First-principles data

TlHgBr3 (space group P21/m) by HSE06 hybrid DFT -> theoretical minimum direct band gap 3.08 eV, theoretical fundamental gap including spin–orbit effects 2.81 eV, theoretical minimum direct band gap with spin-orbit coupling 3.00 eV